Simulation summary

Crystal & Symmetry & Case & Functional & Remark & Result \\
\hline
Li8CeO6 & R-3 & - & HSE06 & - & theoretical least direct gap 4.71 eV; density 3.37 g/cm³; energy above competing phases 12 meV/atom \\
U2Co2In & P4/mbm, #127 & - & r²SCAN & - & volume 18.7 Å³ per atom \\
Mg3IrO6 & R-3 & temperature: 300 & Boltzmann equation in the hybrid HSE06 & without scattering by spins & mean lattice thermal conductivity at 300 K by the Boltzmann equation in HSE06 4.31 W/(m K); lattice thermal conductivity in its worst direction at 300 K by the Boltzmann equation in HSE06 4.16 W/(m K); ratio of the best direction's lattice thermal conductivity to the worst's at 300 K by the Boltzmann equation in HSE06 1.05 \\
Pr2NdSi4 & Immm, #71 & - & rev-vdW-DF2 & - & density 5.66 g/cm³; energy above competing phases 10 meV/atom; states at Fermi level 0.44 per eV per atom \\
Ti4N5 & I4/m, #87 & - & r²SCAN & - & spread of the superconducting gap over the Fermi surface in r2SCAN 116 %; coherence length without defects in r2SCAN 23 nm; London penetration depth without defects in r2SCAN 78 nm; product of λ and the phonons' mean square energy in r2SCAN 1191 meV²; logarithmic mean energy of the phonons that couple in r2SCAN 21.0 meV \\
ordered ZnSe0.2S0.8 & I-4m2, #119 & - & HSE06 & - & theoretical least direct gap 2.96 eV; density 4.31 g/cm³; energy above competing phases 6 meV/atom \\
Ba2ZnSe3 & Pnma, #62 & - & HSE06 & - & theoretical band gap 2.65 eV \\
Ca2CdO3 & P-3m1, #164 & - & HSE06 & - & theoretical least direct gap 4.20 eV; theoretical band gap with spin-orbit coupling 3.91 eV \\
Sc2Pd3Ga & P-3m1 & (10-12) surface & r²SCAN & - & surface energy 1.23 J/m² \\
MgZnSi2Sb4 & I-4, #82 & - & HSE06 & - & volume 28.8 Å³ per atom \\
Na2ZnSn3 & Cm, #8 & - & r²SCAN & - & net moment 0.00 μB per atom \\
ordered Mg0.8Cd0.2S & R3m, #160 & - & Boltzmann equation in the hybrid HSE06 & - & share of the lattice thermal conductivity that is tunnelling between modes at 300 K by the Boltzmann equation in HSE06 0.94 %; ratio of the best direction's lattice thermal conductivity to the worst's at 300 K by the Boltzmann equation in HSE06 3.51; lattice thermal conductivity in its worst direction at 300 K by the Boltzmann equation in HSE06 5.51 W/(m K); mean width of the phonons, as a share of their frequency, at 300 K by the Boltzmann equation in HSE06 0.84 %; mean lattice thermal conductivity at 300 K by the Boltzmann equation in HSE06 14.73 W/(m K); mean lattice thermal conductivity in HSE06 at 300 K in grains of 20 nm 4.71 W/(m K) \\